Simulation summary

CaZrSO₆ [P312, #149] was studied in BEEF-vdW, where its B_0 equals 104 GPa. Ga4PAsSb2 [Amm2] (at 1.5 GPa) was studied in hybrid DFT (HSE06), where its computed smallest direct gap equals 0.801 eV and its median optical transition energy equals 4.501 eV. Rb₃KIn₄Bi₄H₄ [R3m, #160] was studied in PET-OMAD-S (machine-learned potential), where its lowest optical phonon frequency at Γ (imaginary shown as negative) equals 28.87 1/cm. Nb₂Ru₃ [I4/mmm, #139] was studied in MACE-MPA-0 (machine-learned potential), where its B_0 equals 218 GPa. CdAl₂O₄ [P2₁/m, #11] (-2% biaxial strain in the (001) plane) was studied in DFT (r2SCAN) (remark: doubtful), where its directional harmonic mean hole mass ⟨1/m_h*⟩⁻¹ equals 0.966 m0. Within DFT (r2SCAN), VNi₆Ge₆ [P6/mmm, #191] (remark: without LO-TO splitting) is found to have a top zone-centre optical mode of 362 1/cm. CH₂ClI [Pna2₁, #33] (+1% biaxial strain in the (001) plane, other dimensions held) was studied in DFT (r2SCAN), where its CBM effective mass equals 1.42 m0. Ti₃Co₅ [Cmmm, #65] was studied in DFT (LDA), where its density of states N(E) averaged over approximately E_F ± 0.2 eV equals 0.729 states/eV per atom and its maximum spin magnetic moment on a single atom equals 0.000 μ_B. Within PBEsol+DMFT, InCr4NiSe8 [F-43m] is found to have a largest paramagnetic-state d-shell local moment at long times of 3.165 μ_B and a maximum short-time (τ = 0) d-shell moment of 3.394 μ_B. Within DFT (PBEsol), Ni₂CoTaO₆ [R3, #146] is found to have a computed bandgap energy of 0.0 eV. NpN [P6₃/mmc, #194] was studied in DFT (r2SCAN) (remark: doubtful), where its E_f equals -1.3 eV atom⁻¹. In the lab, NpN (Fm-3m) shows a formation enthalpy of -305 kJ/mol (298.15 K, assessed value, from vaporisation data near 2000 K, vapour pressure measurements). Within DFT (PBEsol), rhombohedral Bi [R-3m] (remark: doubtful: the k-mesh, or the interpolation on it, may be too coarse) is found to have a density of states N(E) averaged over approximately E_F ± 0.2 eV of 0.114 states/eV per atom. SnSi₄C₅ [R3m, #160] was studied in mBJ, where its directional harmonic mean hole mass ⟨1/m_h*⟩⁻¹ equals 0.617 m0. Ba2Ca2Zn2AsPBi2 [Cm] was studied in hybrid DFT (HSE06), where its computed smallest direct gap equals 0.828 eV. Within DFT (PBEsol), USb [P63/mmc] (started as NiAs type) is found to have a total magnetic moment per atom of 1.3 μB/atom. NaYSSe [R3m, #160] (+4.5% shear strain between [0001] and [1-100]) was studied in mBJ, where its computed bandgap energy equals 2.8 eV. Within PBEsol+SOC, Cs₂MnBr₄ [I4/mmm, #139] (remark: not the ground state) is found to have a maximum spin magnetic moment on a single atom of 4.433 μ_B and a magnitude of the largest atomic orbital magnetic moment of 0.008 μ_B. C₆H₂B₂Cl₂Se₄ [P1̄, #2] (-3% biaxial strain in the (001) plane) was studied in rVV10, where its CBM effective mass equals 1.03 m0. Within WC, TiMoAl₆ [C2/m, #12] (remark: doubtful: it includes the strain energy of another functional's geometry) is found to have an E_f of -0.4 eV atom⁻¹. Cd2OSe [I-42d] was studied in DFT (r2SCAN), where its volume per atom equals 22 Å^3/atom. InGaTi₅Sb₇ [R3m, #160] was studied in PET-OMat-S (machine-learned potential), where its volume per atom equals 26 Å^3/atom. Within hybrid DFT (HSE06), Mg₈SSe₇ [P3m1, #156] is found to have a computed bandgap energy of 3.7 eV. Within hybrid DFT (HSE06), MnH₂ [Fm3̄m, #225] is found to have a maximum spin magnetic moment on a single atom of 3.309 μ_B. Within hybrid DFT (HSE06), NiOF₃ [C2/m, #12] (-0.8% uniaxial strain along [010]) (remark: doubtful: the run may have ended in a false, metastable or unconverged electronic or spin state) is found to have a total magnetic moment per atom of 0.4 μB/atom. NbMo₃SSe₇ [Pm, #6] was studied in vdW-DF2, where its density of states N(E) averaged over approximately E_F ± 0.4 eV equals 0.420 states/eV per atom. Within DFT (PBEsol), RbRh3O6 [C2/m] (on the lattice of RbCo3O6) is found to have a total magnetic moment per atom of 0.2 μB/atom. Within GFN1-xTB (tight binding), Ti₆O [P3̄1c, #163] (+1% biaxial strain in the (0001) plane) is found to have an elastic strain energy of 3.186 meV atom⁻¹ and a ⟨σ_∥⟩ (tension positive) of 2.494 GPa. Within DFT (r2SCAN), MnSnGe [I4mm, #107] is found to have a total magnetic moment per atom of 1.0 μB/atom. Within hybrid DFT (HSE06), CdGeTe₂ [P4/mmm, #123] is found to have a computed bandgap energy of 0.0 eV. Within DFT (r2SCAN), Ta2WMo5 [I4/mmm] is found to have a calculated density of 13.16 g/cm^3, an average nearest-neighbor distance of 2.748 Å, a lattice constant a of 4.501 Å, a cell length c of 12.77 Å and an average nearest-neighbor distance at the 8-coordinate W site of 2.739 Å. Hf₆Zn₄InPb [I4/mmm, #139] (+3% biaxial strain in the (001) plane, other dimensions held) was studied in hybrid DFT (HSE06), where its computed bandgap energy equals 0.0 eV. Within DFT (PBEsol), Ta2Pt3 [Cmcm] is found to have a density of states N(E) averaged over approximately E_F ± 0.2 eV of 0.845 states/eV per atom.